AlBAs$_{2}$ (space group I2$_{1}$2$_{1}$2$_{1}$, #24), neutral V$_{\mathrm{As}}$ (site 3 of 3), pure-element reservoirs, 32-atom supercell
functional: DFT (PBEsol)
formation energy: 2.9 eV